DFT results

r2SCAN meta-GGA predicts that the Ti_Mo–F_Mo pair (with F off-center) in Mo in Im-3m, #229 (108-site supercell, 3.79 Å apart, on lattice sites 4.46 Å apart, sharing 2 host neighbours, F beside 5 Mo) (remark: this method missed its lab check on indium's pairs in Cu and Ag; may include binding to the vacancy beside F) has a binding energy (positive if they attract) of -0.010 eV.

r2SCAN meta-GGA gives the C-P pair (interstitial C and P on Ru's site) in Ru in P63/mmc (96-site supercell, 1.71 Å apart, sharing no host neighbours, C beside 3 Ru) (remark: not checked against measurements; the interaction reaches far, so further shells and periodic images may matter) a binding energy (positive if they attract) of 0.279 eV.

rev-vdW-DF2 on r2SCAN+rVV10 geometries gives a single Ti atom on unsupported pristine trigonal-prismatic (1H) monolayer WSe2 at 2% equibiaxial tensile strain (remark: the same calculation in r2SCAN+rVV10 missed its lab check; at its deepest site the atom has taken the place of one W, which it pushed off) a binding energy (at its deepest site, against the free atom, positive if bound) of 3.14 eV.

RPBE on r2SCAN+rVV10 geometries gives Sc/1H-MoTe2 free-standing monolayer with one Te2 double vacancy, both Te atoms of a column removed (one Sc atom) (remark: the same calculation in r2SCAN+rVV10 missed its lab check; at its deepest site the atom has taken the place of one Mo, which it pushed off) a binding energy (at its deepest site, against the free atom, positive if bound) of 3.81 eV and an energy relative to an adatom on the pristine sheet (at its deepest site) of -2.62 eV.

RPBE on r2SCAN+rVV10 geometries gives isolated In atom on a suspended pristine 1H-WSe2 monolayer (remark: the same calculation in r2SCAN+rVV10 missed its lab check) a binding energy (at its deepest site, against the free atom, positive if bound) of 0.39 eV.

r2SCAN+rVV10 gives V (single atom) / free-standing pristine 1L 1T-PtS2 (remark: this method missed its lab check; at its deepest site the atom has taken the place of one Pt, which it pushed off) a binding energy (at its deepest site, against the free atom, positive if bound) of 4.72 eV and an energy relative to bulk V (at its deepest site) of 0.19 eV.

r2SCAN+rVV10 predicts that Au/1H-MoTe2 free-standing monolayer with one Te2 double vacancy, both Te atoms of a column removed (one Au atom) (remark: this method missed its lab check; at its deepest site the atom has taken the place of one Mo, which it pushed off) has a binding energy (at its deepest site, against the free atom, positive if bound) of 3.28 eV, an energy relative to bulk Au (at its deepest site) of 0.54 eV and an energy relative to an adatom on the pristine sheet (at its deepest site) of -1.89 eV.

r2SCAN meta-GGA gives the Ru-O pair (Ru on Co's site and interstitial O) in Co in Fm-3m (108-site supercell, 2.03 Å apart, sharing 4 host neighbours, O beside 5 Co) (remark: not checked against measurements; r2SCAN overstates cobalt's moment) a binding energy (positive if they attract) of -0.274 eV.

RPBE-D3(0) on r2SCAN+rVV10 geometries gives one selenium atom on free-standing monolayer hexagonal BN with a four-atom pore made by removing one B and its three neighbours (remark: barely checked against measurements) a binding energy (at its deepest site, against the free atom, positive if bound) of 3.86 eV and an energy relative to an adatom on the pristine sheet (at its deepest site) of -3.46 eV.

PBEsol on rescaled r2SCAN geometries predicts that the Cu-F pair (Cu on Al's site and F off-centre on a vacant Al site) in Al in Fm-3m (108-site supercell, 3.28 Å apart, on lattice sites 3.99 Å apart, sharing 2 host neighbours, F beside 3 Al) (remark: the same calculation in r2SCAN missed its lab check on indium's pairs in Cu and Ag; may include binding to the vacancy beside F; may not be converged with the k-mesh) has a binding energy (positive if they attract) of 0.026 eV.

r2SCAN+rVV10 gives Ca (single atom) / free-standing pristine 1L 1T-SnS2 (remark: this method missed its lab check; a lower state that displaces an atom of the sheet isn't counted) a binding energy (at its deepest site, against the free atom, positive if bound) of 4.11 eV and an energy relative to bulk Ca (at its deepest site) of -1.87 eV.

rev-vdW-DF2 on r2SCAN+rVV10 geometries gives one S atom on free-standing monolayer h-BN with a six-atom hole (one ring) (remark: barely checked against measurements) a binding energy (at its deepest site, against the free atom, positive if bound) of 6.07 eV and an energy relative to an adatom on the pristine sheet (at its deepest site) of -5.09 eV.